DFT results

We ran SevenNet-0+D3(BJ) (machine-learned potential) on Ga4TeSeS2 (space group P1) and found that its formation enthalpy is -0.58 eV per atom. We ran r²SCAN on Ni2PtCo3Fe2 (space group Cmmm, #65) and found that its formation enthalpy is -0.13 eV per atom. When Al2Ga6P2Sb5As (space group Cm) is calculated with GGA-PBEsol, the formation enthalpy is -0.17 eV per atom. We ran r²SCAN on PbHgSeTe (space group P2/m) and found that its formation enthalpy is -0.29 eV per atom.